At the r2SCAN meta-GGA level, Hf₂ON₂ (space group P1) shows a 45 component of the elastic stiffness tensor in Voigt notation of 8.2 GPa, a 46 component of the elastic stiffness tensor in Voigt notation of 0.5 GPa and a 56 component of the elastic stiffness tensor in Voigt notation of -0.3 GPa. According to r²SCAN+U, CrTi₃Sb₂(PO₄)₆ (space group P1) has a 24 component of the elastic stiffness tensor in Voigt notation of 1.8 GPa, a 25 component of the elastic stiffness tensor in Voigt notation of -0.6 GPa, a 26 component of the elastic stiffness tensor in Voigt notation of -2.1 GPa, a 34 component of the elastic stiffness tensor in Voigt notation of 2.1 GPa, a 35 component of the elastic stiffness tensor in Voigt notation of 3.6 GPa and a 36 component of the elastic stiffness tensor in Voigt notation of -1.7 GPa.